Task: estimate the r²SCAN result for a neutral La vacancy in BaLaNO [Pmc21] (32-atom cell).
Answer: M_tot per cell 3 μ_B and largest atomic spin magnetic moment 0.645 μ_B

Q: What does MEAM (force field) give for the (100) facet of V5Pd [#12] (8.9 Å film)?
A: The surface energy γ is 2.71 J/m^2.

Q: What does r²SCAN give for the (001) facet of Co4GaSe8 [#216] (5.0 Å film)?
A: The average nearest-neighbor distance ⟨dNN⟩ is 2.304 Å, the film thickness measured between the outermost atomic centers is 3.057 Å and the minimum interatomic distance is 2.241 Å.

Q: What does r²SCAN give for Ge6SSeTe4 [#6]?
A: The unit cell dimension a is 7.776 Å, the b lattice parameter is 4.074 Å and the c lattice constant is 10.08 Å.

Q: What does HSE06 give for Te substituting for As in Rb2SnAs2 [Ibam] (1 in 12)?
A: The substitution energy is -0.13 eV.

Q: What does HSE06 give for Sr2MgIn7 [#115]?
A: The DOS within ~0.4 eV of EF is 0.247 states/eV per atom.

Q: What does HSE06 give for the (100) facet of In2Al3P2As3 [#44] (6.1 Å film)?
A: The ionization potential is 5.52 eV.

Task: estimate the r²SCAN result for Re substituting for Zn in zinc-blende ZnS [F-43m] (12.5% Re).
Answer: unit cell dimension a 5.390 Å, average distance from the impurity site to the 4 nearest atoms 2.305 Å and change in cell volume per atom 0.169 %